- Ca<sub>2</sub>AuGe<sub>2</sub> [C2/m]: vdW-DF3-opt1 density of states N(E) averaged over approximately E<sub>F</sub> ± 0.2 eV 0.314 states/eV per atom
- YGaO<sub>3</sub> [C2/c]: LC-ωPBE theoretical widest DOS gap near the Fermi level E<sub>F</sub> 10.59 eV, theoretical highest occupied to lowest unoccupied eigenvalue gap 10.59 eV
- Mg<sub>3</sub>Pd [P6<sub>3</sub>/mmc], (11-20) facet, 4.6 Å thin film: LDA (remark: doubtful) vacuum work function 3.54 eV
- LaAu<sub>4</sub>ZnAl<sub>2</sub> [R-3m], neutral Al vacancy, 32-atom supercell: r2SCAN+SOC density of states N(E) averaged over approximately E<sub>F</sub> ± 0.4 eV 0.381 states/eV per atom
- As2Te3, neutral As vacancy in a sheet, 35-atom cell, As-rich: HSE06 (remark: doubtful: it includes the strain energy of another functional's geometry) E<sub>form</sub> 1.33 eV
- Ti<sub>4</sub>Cu<sub>2</sub>Al<sub>3</sub>Pt [Amm2]: r2SCAN (remark: doubtful: it includes the strain energy of another functional's geometry) E<sub>f</sub> -0.49 eV atom⁻¹
- W<sub>3</sub>Mo<sub>2</sub>S<sub>10</sub> [Cm], freestanding sheet, layer count 1: rVV10 theoretical direct band gap 1.683 eV
- β-MoSi2 [P6222], Ir substituting for Si, 1 in 18: r2SCAN energy of substitution 1.45 eV
- Na<sub>5</sub>H<sub>4</sub>F [C2/m], (110) facet, 9.5 Å thin film: HISS theoretical direct band gap 4.123 eV
- Sn<sub>3</sub>Ge<sub>4</sub> [P-1], Sb replacing Sn (site 3 of 3), 1 of 12 replaced: PBEsol density of states N(E) averaged over approximately E<sub>F</sub> ± 0.4 eV 0.163 states/eV per atom
- FrMnSb [P4/nmm], Ge replacing Sb, 1 of 8 replaced: HSE06 theoretical widest DOS gap near the Fermi level E<sub>F</sub> 0.455 eV, theoretical highest occupied to lowest unoccupied eigenvalue gap 0.296 eV, net spin magnetisation per cell 1 Bohr magnetons, maximum spin magnetic moment on a single atom 4.609 Bohr magnetons
- Nb2VW9 [Immm]: BLYP (remark: doubtful: the average over energy may be far from the value at the Fermi level itself, and can even change the other way) density of states N(E) averaged over approximately E<sub>F</sub> ± 0.4 eV 0.454 states/eV per atom
- MgNi<sub>2</sub>In<sub>4</sub> [R-3m]: WC theoretical bandgap 0.00 eV
- Fe3CoPtNi [P4mm], (110) surface, 7.5 Å film: PBEsol net spin moment 1.85 μB/atom
- Sc<sub>2</sub>HfB<sub>6</sub> [P6/mmm], (10-10) facet, 14.1 Å thin film: HSE06 density of states N(E) averaged over approximately E<sub>F</sub> ± 0.2 eV 0.217 states/eV per atom
- CsKCd<sub>2</sub>Sb<sub>2</sub> [P-3m1], (11-20) facet, 7.2 Å thin film: PBEsol ionization potential 3.76 eV
- Pt<sub>6</sub>Ge<sub>3</sub>Si [Amm2]: PBEsol E<sub>f</sub> -0.52 eV atom⁻¹
- GaAl4N2As3 [R3m], (11-20) surface, 7.3 Å film: PET-OMAD-S (machine-learned potential) (remark: doubtful: the cells may differ in a second way, such as a distortion that only some of them made, so their differences needn't come from the stated change) γ<sub>surf</sub> 0.19 J m-2
- Nb<sub>3</sub>Mo<sub>2</sub>CrC<sub>6</sub> [C2/m]: r2SCAN density of states N(E) averaged over approximately E<sub>F</sub> ± 0.4 eV 0.513 states/eV per atom, spin polarisation in the vicinity of the Fermi level -2.64 %, maximum spin magnetic moment on a single atom 1.768 Bohr magnetons
- Nb<sub>8</sub>Pd, (001) thin film, roughly 14 Å in thickness, corresponding to a {110} face of the cubic parent: r2SCAN density of states N(E) averaged over approximately E<sub>F</sub> ± 0.2 eV 1.082 states/eV per atom
- AuAg<sub>4</sub>Ga [Amm2], neutral Au-on-Ga antisite, 36-atom cell, chemical potentials of the pure elements: PBEsol E<sub>form</sub> -0.13 eV
- Ba<sub>4</sub>SbTe<sub>2</sub>Br [I4/mmm], neutral Sb vacancy, 40-atom supercell: HSE06 theoretical widest DOS gap near the Fermi level E<sub>F</sub> 0.933 eV, theoretical highest occupied to lowest unoccupied eigenvalue gap 0.000 eV
- TiCoSn [P6<sub>3</sub>/mmc], (10-10) facet, 11.4 Å thin film: r2SCAN density of states N(E) averaged over approximately E<sub>F</sub> ± 0.2 eV 1.048 states/eV per atom
- NbRh [Pmma], Ti replacing Nb (site 2 of 2), 1 of 12 replaced: r2SCAN (remark: doubtful: the cells may differ in a second way, such as a distortion that only some of them made, so their differences needn't come from the stated change) density of states N(E) averaged over approximately E<sub>F</sub> ± 0.4 eV 0.676 states/eV per atom